Within r2SCAN, interstitial F in amorphous InGaZnO4 of low density (5.24 g/cm³) (charge -1, as a fluoride ion, with F bonded to Ga at 2.18 Å, In at 2.20 Å, In at 2.33 Å) (remark: a learned potential made the glass) is found to have a highest harmonic wavenumber of the defect's atoms, with the host held of 391 cm-1 and a Bader charge of that F of -0.82 e.
the F-for-O substitution in amorphous In-Ga oxide with 1 In to every 1 Ga (charge +1, as a fluoride ion, with F bonded to Ga at 1.97 Å, Ga at 1.97 Å, In at 2.47 Å) was studied in r2SCAN (remark: a learned potential made the glass), where its highest harmonic wavenumber of the defect's atoms, with the host held equals 379 cm-1 and its Bader charge of that F equals -0.80 e.
F on O's site in amorphous In-Ga-Zn oxide (In:Ga:Zn = 2:1:2) (charge -1, as a fluoride ion, with two electrons trapped near it, with F bonded to Zn at 2.11 Å, In at 2.13 Å, In at 2.31 Å) was studied in r2SCAN (remark: a learned potential made the glass; in a larger cell the conduction band may take its electrons), where its highest harmonic wavenumber of the defect's atoms, with the host held equals 388 cm-1 and its Bader charge of that F equals -0.80 e.
a single water molecule incorporated molecularly or as two hydroxyl groups in amorphous indium gallium zinc oxide (In:Ga:Zn = 1:4:1) (charge 0, as two hydroxyls, with O bonded to Ga at 1.90 Å, Zn at 2.08 Å, In at 2.38 Å, and O bonded to Zn at 1.96 Å, Zn at 2.11 Å, In at 2.28 Å) was studied in r2SCAN (remark: a learned potential made the glass), where its highest harmonic wavenumber of the defect's atoms, with the host held equals 3495 cm-1 and its mean Bader charge of that O equals -1.29 e.